When monoclinic ZnHg3V4O14 (C2) is calculated with HSE06 (remark: doubtful: it includes the strain energy of another functional's geometry), the ΔE_mix vs. C2/m Zn2V2O7 and C2/m Hg2V2O7 is 3.520 meV atom⁻¹.